NbIr4Al5 intermetallic in P4/mmm; r²SCAN; absorption of a small sphere in water (400 to 700 nm) 16 μm²/μm³; absorption of a small sphere in water (700 to 1350 nm) 5.4 μm²/μm³
C7H7NO5U in P-1; r²SCAN+rVV10; energy above hull 173 meV/atom; cohesive energy 5.40 eV/atom; density 3.27 g/cm³; formation energy with spin-orbit coupling -0.861 eV/atom
barium copper ruthenium oxide Ba3Cu2RuO9 in C2/m; r²SCAN+U; plasma frequency 0.89 eV; rms Fermi velocity 1.04 ×10⁵ m/s; resistivity times mean free path 70.9 ×10⁻¹⁶ Ω m²; lowest plasma frequency 0.23 eV; highest plasma frequency 1.38 eV; resistivity times mean free path along best axis 32.9 ×10⁻¹⁶ Ω m²
BeP2 in P41212; r²SCAN; mean electron effective mass 0.93 electron masses